With r2SCAN, we obtain for Li2NiCu5 (F222) a net magnetic moment μ of 0.00 Bohr magnetons per atom.